Computed values

Compound & System & Theory & Result \\
\hline
Si-terminated PtSi(011) surface with one Si atom at 3.1 Å depth replaced by Rh & indexed with b < a < c & rev-vdW-DF2 & height of Rh above the clean surface's top atoms -2.74 Å; displacement of Rh from the lattice site 0.42 Å; distance from Rh to the nearest Si 2.38 Å; distance from Rh to the nearest Pt 2.68 Å; Bader charge of Rh -0.36 e; largest displacement of a host atom 0.69 Å \\
Rh in place of one Si atom in the top plane of the Ni/Si-terminated NiSi(010) surface & axes b < a < c & rev-vdW-DF2 & height of Rh above the clean surface's top atoms 0.21 Å; displacement of Rh from the lattice site 0.46 Å; distance from Rh to the nearest Si 2.41 Å; distance from Rh to the nearest Ni 2.51 Å; Bader charge of Rh -0.43 e; largest displacement of a host atom 0.40 Å \\